Calculated properties

DFT-HSE06 gives Ga on the B site in Al3B2As5 (I-4m2, tetragonal) (1/10 substitution) (remark: doubtful: it includes the strain energy of another functional's geometry) an energy of substitution of -1.5 eV.
DFT-HSE06 gives Ta on the Te site in a sheet of TeSe2 (1/16 substitution) (remark: doubtful) an energy of substitution of -2.8 eV.
DFT-r2SCAN predicts that Cu on the Zn site (8-fold site) in Zn4Mg6Ba (P-6m2, hexagonal) (1/12 substitution) has an energy of substitution of 0.3 eV.
SevenNet-0 (machine-learned potential) predicts that Ag substituting for Mn (next to 6 Al and 6 Mn) in γ2-Mn5Al8 (R3m) (1 in 10) has an energy of substitution of 1.5 eV.
N12 gives Sc substituting for Zr (site 2 of 2) in Hf4Zr3N8 (C2/m) (1 in 6) (remark: doubtful: it includes the strain energy of another functional's geometry) an energy of substitution of -0.2 eV.
DFT (LDA) gives Bi substituting for Sb (site 2 of 2) in Ga4As3Sb (Cm) (1 in 6) (remark: doubtful: it includes the strain energy of another functional's geometry) an energy of substitution of 0.5 eV.
DFT-HSE06 predicts that Cs on the Ba site in Pt4BaSi4 (I4/m, tetragonal) (1/4 substitution) has an energy of substitution of 2.0 eV.
r²SCAN+SOC predicts that Si on the Bi site in BiAg4Sb (F-43m, cubic) (1/4 substitution) (remark: doubtful: it includes the strain energy of another functional's geometry) has an energy of substitution of 0.5 eV.
optB86b-vdW predicts that Y on the Sc site (site 1 of 2) in Al3GaSc2N6 (P4mm, tetragonal) (1/8 substitution) (remark: doubtful: it includes the strain energy of another functional's geometry) has an energy of substitution of 1.7 eV.
DFT-r2SCAN predicts that Co on the Ni site (site 1 of 2) in IrNi2MgO6 (R3, rhombohedral) (1/8 substitution) (remark: doubtful) has an energy of substitution of -0.4 eV.
MACE-MPA-0 (machine-learned potential) gives Zr on the Hf site in AlAuNiHf (P-3m1, trigonal) (1/8 substitution) an energy of substitution of 0.0 eV.
PET-OMat-S (machine-learned potential) predicts that Al substituting for Si in Ba3Ga2Si2 (C2/m) (1 in 10) has an energy of substitution of 0.6 eV.